Compound & Space group & System & Theory & Remark & Result \\
\hline
β-Ga$_{2}$O$_{3}$ & C2/m & Sn-Li pair (Sn$_\text{Ga}$–Li$_\text{Ga}$), charge 0, spin 1/2, on the Ga site with 6 O at a mean 2.00 Å and the Ga site with 6 O at a mean 2.00 Å, about C1 symmetry, nucleus: Ga with 4 O at 1.80 to 1.88 Å, 3.31 Å from the atom with the most spin & DD-PBE0 on HSE06 geometries & - & nuclear quadrupole coupling constant (NQCC) of gallium-69 19.9 MHz; spin density integrated over the atom's Voronoi cell -0.002 electrons \\
HfZrO4 & P21 & S on O's site, an ordered alloy, on the 2a site with 2 Zr + 1 Hf + 1 O neighbours at a mean 2.21 Å, in the growth that favours it most, with chemical potentials relative to the elements of -0.11 eV for S and -2.95 eV for O & r²SCAN with HSE06 band edges & an unsure finite-size correction; not checked against measurements & formation energy at the VBM for charge state +6 -7.06 eV \\